At the rev-vdW-DF2 level, atomic C adsorbed on Rh(211) shows a shortest C–Rh bond length between adsorbate and surface of 1.97 Å.